Calculated properties

Q: What does r²SCAN give for monoclinic ZnPtRh (Pm)?
A: The unscreened intraband plasma energy is 5.77 eV, the lowest bare plasma energy over all polarisations is 4.61 eV, the −ε$_{1}$/ε$_{2}$ at 633 nm is 0.70, the total solar absorptance of an opaque surface is 29 %, the visible light transmittance of a 10 nm film is 22 % and the width of the hyperbolic frequency range is 0.00 eV.

Q: What does r²SCAN give for orthorhombic RhCr$_{5}$V$_{6}$ (Immm)?
A: The formation energy from the elements is -0.1 eV/atom.

Task: estimate the r²SCAN result for trigonal Cd$_{2}$AgK$_{3}$F$_{9}$ (P$\bar{3}$m1).
Answer: magnetization M 0.1 μB per atom

Task: estimate the r2SCAN+rVV10 result for monoclinic IrUS$_{4}$ (P2/m).
Answer: largest on-site spin moment (sphere-integrated) 1.19 μ_B

Task: estimate the r²SCAN result for La5Ag4Au (P4/mmm).
Answer: total DOS at the Fermi energy calculated with SOC 0.76 per eV per atom

Q: What does r²SCAN give for Y2ScRuGa3Ge2 (Amm2) (remark: metallic, and in good metals electrons carry most of the heat)?
A: The Wiedemann–Franz electronic thermal conductivity at 300 K is 10 W/m-K, the bulk-to-shear modulus ratio is 1.54, the longitudinal sound velocity v$_{L}$ is 5.25 km/s, the sound velocity v$_{T}$ (shear mode) is 3.10 km/s, the average acoustic velocity is 3.44 km/s, the Debye temperature is 384 K and the amorphous limit of the lattice thermal conductivity is 0.90 W/m-K.

Task: estimate the r²SCAN result for monoclinic SnRh$_{2}$Ca$_{2}$ (C2/c).
Answer: average interband ε₂ between 800 and 2500 nm 30

Task: estimate the r2SCAN+rVV10 result for monoclinic Ce$_{4}$PAt$_{5}$ (C2/m).
Answer: atomic volume 38 A^3/atom

Q: What does r²SCAN give for Ta3W5 (P4/mmm)?
A: The plasma frequency is 6.43 eV, the v$_{F}$,rms is 7.91 ×10⁵ m/s, the ρ·λ is 9.92 ×10⁻¹⁶ Ω m², the minimum plasma energy ħω_p is 5.31 eV, the maximum Drude plasma frequency is 6.92 eV and the product of resistivity and electron mean free path along the most favourable axis is 8.48 ×10⁻¹⁶ Ω m².

Q: What does r²SCAN give for monoclinic Ag$_{3}$S$_{2}$Br$_{2}$ (C2/m)?
A: The wavelength of the reflectance dip is 580 nm and the reflectance at the local minimum of the reflection spectrum is 10 %.

Task: estimate the r2SCAN+rVV10 shifted to the HSE06 gap result for monoclinic NpScLi$_{2}$Te$_{4}$ (P2/m).
Answer: index of refraction for b-polarized light (589 nm) 2.51, refractive index along a* (λ = 589 nm) 2.86 and n$_{c}$(589 nm) 3.00

Task: estimate the r2SCAN+rVV10 result for rhombohedral PdBa$_{2}$ (R3m).
Answer: ⟨q$_{Bader}$⟩(Ba) 0.81 e and ⟨q$_{Bader}$⟩(Pd) -1.62 e